DFT results

Calculations on dissociation of adsorbed CH into C and H adatoms on the Si-terminated CoSi<sub>2</sub>(111) surface with rev-vdW-DF2 (remark: the surface itself rearranges) yield a carbon-hydrogen distance in the activated complex (bond being broken) of 1.63 Å, an imaginary frequency of the transition state (magnitude, rigid slab) of 838 cm-1, a q<sub>Bader</sub>(ads) at the TS of -1.52 e and a ZPE difference between transition state and initial state of -0.16 eV.
Calculations on the reaction CH3CH(CH2)CH3* → CH3C(CH2)CH3* + H* on Al/Ni-terminated NiAl(110) with rev-vdW-DF2 yield a carbon-hydrogen distance in the activated complex (bond being broken) of 1.66 Å, an imaginary frequency of the transition state (magnitude, rigid slab) of 470 cm-1, a q<sub>Bader</sub>(ads) at the TS of -0.48 e and a ZPE difference between transition state and initial state of -0.15 eV.
Calculations on CH<sub>2</sub>CHCC* dissociation to CHCHCC* + H* at the (111) surface of copper with rev-vdW-DF2 yield a carbon-hydrogen distance in the activated complex (bond being broken) of 1.76 Å, an imaginary frequency of the transition state (magnitude, rigid slab) of 1024 cm-1, a q<sub>Bader</sub>(ads) at the TS of -0.92 e and a ZPE difference between transition state and initial state of -0.19 eV.
With rev-vdW-DF2, we obtain for cyclo[CCCHCHCHCH]_ad + O_ad → cyclo[CCCCHCHCH]_ad + OH_ad on the (321) surface of Mo (remark: the barrier may be too low, as DFT didn't follow the whole path) a carbon-hydrogen distance in the activated complex (bond being broken) of 1.67 Å, a H···O distance in the TS geometry (bond making) of 1.09 Å, an imaginary frequency of the transition state (magnitude, rigid slab) of 406 cm-1, a q<sub>Bader</sub>(ads) at the TS of -2.56 e and a ZPE difference between transition state and initial state of -0.13 eV.
Calculations on CH<sub>3</sub>N(ads) → CH<sub>2</sub>N(ads) + H(ads) on Si-terminated PtSi(011) (axes b < a < c) with rev-vdW-DF2 yield a carbon-hydrogen distance in the activated complex (bond being broken) of 1.36 Å, an imaginary frequency of the transition state (magnitude, rigid slab) of 694 cm-1, a q<sub>Bader</sub>(ads) at the TS of -1.13 e and a ZPE difference between transition state and initial state of -0.18 eV.
With rev-vdW-DF2, we obtain for the reaction cyclo[C(CC)CCHCHCHCH]* + O* → cyclo[C(CC)CCCHCHCH]* + OH* on Ru(10-15) a carbon-hydrogen distance in the activated complex (bond being broken) of 1.52 Å, a H···O distance in the TS geometry (bond making) of 1.30 Å, an imaginary frequency of the transition state (magnitude, rigid slab) of 1678 cm-1, a q<sub>Bader</sub>(ads) at the TS of -2.09 e and a ZPE difference between transition state and initial state of -0.18 eV.
With rev-vdW-DF2, we obtain for H atom transfer from adsorbed CH<sub>3</sub>NCH<sub>2</sub> to the Si-terminated (112) surface of tetragonal MoSi<sub>2</sub>, leaving CH<sub>2</sub>NCH<sub>2</sub>* a carbon-hydrogen distance in the activated complex (bond being broken) of 1.62 Å, an imaginary frequency of the transition state (magnitude, rigid slab) of 667 cm-1, a q<sub>Bader</sub>(ads) at the TS of -1.34 e and a ZPE difference between transition state and initial state of -0.15 eV.
With rev-vdW-DF2, we obtain for the reaction cyclo[C(CH2CH3)CH2CH2CH2CH]* → cyclo[C(CH2CH3)CH2CH2CHCH]* + H* on Si-terminated IrSi(011) (axes b < a < c) a carbon-hydrogen distance in the activated complex (bond being broken) of 1.34 Å, an imaginary frequency of the transition state (magnitude, rigid slab) of 523 cm-1, a q<sub>Bader</sub>(ads) at the TS of -0.16 e and a ZPE difference between transition state and initial state of -0.17 eV.
Calculations on the CCHCHCHCHO + O → CCHCHCHCO + OH reaction with all species adsorbed on Rh(211) with rev-vdW-DF2 yield a carbon-hydrogen distance in the activated complex (bond being broken) of 1.41 Å, a H···O distance in the TS geometry (bond making) of 1.19 Å, an imaginary frequency of the transition state (magnitude, rigid slab) of 1411 cm-1, a q<sub>Bader</sub>(ads) at the TS of -1.29 e and a ZPE difference between transition state and initial state of -0.17 eV.
With rev-vdW-DF2, we obtain for the reaction Ru(acac)2* → Ru(CH3C(O)CC(CH3)O)(acac)* + H* on Al-terminated RuAl(100) (acac: acetylacetonate) (remark: the barrier may be too low, as DFT didn't follow the whole path) a carbon-hydrogen distance in the activated complex (bond being broken) of 1.42 Å, an imaginary frequency of the transition state (magnitude, rigid slab) of 904 cm-1, a q<sub>Bader</sub>(ads) at the TS of -3.72 e and a ZPE difference between transition state and initial state of -0.17 eV.
Calculations on the CH<sub>2</sub>CH + O → C<sub>2</sub>H<sub>2</sub> + OH reaction with all species adsorbed on Pt(111) with rev-vdW-DF2 yield a carbon-hydrogen distance in the activated complex (bond being broken) of 1.34 Å, a H···O distance in the TS geometry (bond making) of 1.30 Å, an imaginary frequency of the transition state (magnitude, rigid slab) of 1426 cm-1, a q<sub>Bader</sub>(ads) at the TS of -0.59 e and a ZPE difference between transition state and initial state of -0.16 eV.
With rev-vdW-DF2, we obtain for cleavage of hydrogen from surface-bound C<sub>2</sub>H<sub>4</sub>, with CH<sub>2</sub>CH and H both staying adsorbed, on NbSi<sub>2</sub>(10-12) terminated by silicon a carbon-hydrogen distance in the activated complex (bond being broken) of 1.81 Å, an imaginary frequency of the transition state (magnitude, rigid slab) of 847 cm-1, a q<sub>Bader</sub>(ads) at the TS of -1.58 e and a ZPE difference between transition state and initial state of -0.16 eV.
Calculations on the CH<sub>3</sub>C(CH)CH<sub>2</sub> + O → CH<sub>3</sub>C(CH)CH + OH reaction with all species adsorbed on W(110) with rev-vdW-DF2 yield a carbon-hydrogen distance in the activated complex (bond being broken) of 1.52 Å, a H···O distance in the TS geometry (bond making) of 1.21 Å, an imaginary frequency of the transition state (magnitude, rigid slab) of 1306 cm-1, a q<sub>Bader</sub>(ads) at the TS of -1.97 e and a ZPE difference between transition state and initial state of -0.10 eV.
With rev-vdW-DF2, we obtain for the surface reaction CH<sub>3</sub>NCH<sub>2</sub>* → CH<sub>3</sub>NCH* + H* on the Al-terminated γ-TiAl(110) surface a carbon-hydrogen distance in the activated complex (bond being broken) of 1.67 Å, an imaginary frequency of the transition state (magnitude, rigid slab) of 784 cm-1, a q<sub>Bader</sub>(ads) at the TS of -2.10 e and a ZPE difference between transition state and initial state of -0.16 eV.
With rev-vdW-DF2, we obtain for CH<sub>2</sub>NC(CH<sub>3</sub>)NCH(ads) → CH<sub>2</sub>NC(CH<sub>3</sub>)NC(ads) + H(ads) on Ni-terminated δ-Ni<sub>2</sub>Si(100) (axes b < a < c) a carbon-hydrogen distance in the activated complex (bond being broken) of 1.60 Å, an imaginary frequency of the transition state (magnitude, rigid slab) of 618 cm-1, a q<sub>Bader</sub>(ads) at the TS of -0.91 e and a ZPE difference between transition state and initial state of -0.15 eV.
Calculations on the reaction Ir(EtCp)(chd)* → Ir(cyclo[C(CHCH3)CHCHCHCH])(chd)* + H* on Ir(111) (chd: 1,3-cyclohexadiene) with rev-vdW-DF2 yield a carbon-hydrogen distance in the activated complex (bond being broken) of 1.44 Å, an imaginary frequency of the transition state (magnitude, rigid slab) of 763 cm-1, a q<sub>Bader</sub>(ads) at the TS of 0.31 e and a ZPE difference between transition state and initial state of -0.11 eV.